* monoclinic CrMoC (P2₁/c): DFT-r2SCAN formation energy 0.0 eV/atom
* MnGa2 (P4/mmm): r²SCAN+rVV10 bulk modulus 98 GPa